heterostructure of SiO2 on 4H-SiC with (11-20) substrate orientation, C atom (bonded to 3 Si at 1.78 to 1.81 Å; 2.0 Å from the defect's centre; 5.4 Å into the 4H-SiC from the interface) at a Si vacancy (charge -2; spin moment 2 μB; 3.8 Å into the 4H-SiC from the interface) in a stack by HSE06 (remark: one small model of the interface) -> C IAO charge (ground state) -1.12 e